Simulation summary

[r²SCAN] W (Im-3m), in shear on (110) along [001], other stresses relaxed: shortest W–W bond length at peak stress among bonds present in the unstrained crystal = 2.58 Å, length of the longest original W–W bond at the stress maximum = 3.37 Å